First-principles data

Task: estimate the r2SCAN result for ZnGa9Al2 (P4/mmm, #123).
Answer: C_abs/V of a small sphere in water (400–700 nm) 2.2 μm²/μm³ and C_abs/V of a small sphere in water (700–1350 nm) 0.53 μm²/μm³

Q: What does r2SCAN give for TaCo2B2 (P2_1/m, #11)?
A: The plasma energy is 3.18 eV, the root mean square (RMS) electron velocity on the Fermi surface is 2.88 ×10⁵ m/s, the electrical resistivity times electron MFP is 15.3 ×10⁻¹⁶ Ω m², the plasma frequency along the direction where it is lowest is 2.68 eV, the ωp,max is 3.65 eV and the best-axis ρλ is 13.7 ×10⁻¹⁶ Ω m².

Task: estimate the r2SCAN result for the 99Ru Mössbauer spectrum of Ru2ZrGa (P4/mmm, #123).
Answer: δ(Ru) relative to metallic Ru -0.39 mm/s, Ru Mössbauer quadrupole coupling constant e²qQ -0.53 mm/s, principal EFG component Vzz at the Ru site -6.83 ×10²¹ V/m² and EFG asymmetry parameter η at the Ru site 0.29

Q: What does r²SCAN+U give for CsGaVF6 (P312, #149)?
A: The E_hull is 32 meV/atom and the mass per unit volume is 3.75 g/cc.